HSE06 run on ordered Mg₀.₇₅Cd₀.₂₅Te (space group P-43m), Cᵢ defect, alloy with an ordered atomic arrangement finished: nearest-neighbour C–Te distance, charge state +3 = 2.11 Å, nearest-neighbour C–Te distance, charge state +2 = 2.08 Å, nearest-neighbour C–Mg distance, charge state +1 = 2.05 Å, nearest-neighbour C–Te distance, charge state 0 = 2.03 Å, nearest-neighbour C–Mg distance, charge state -1 = 2.14 Å, nearest-neighbour C–Mg distance, charge state -2 = 2.10 Å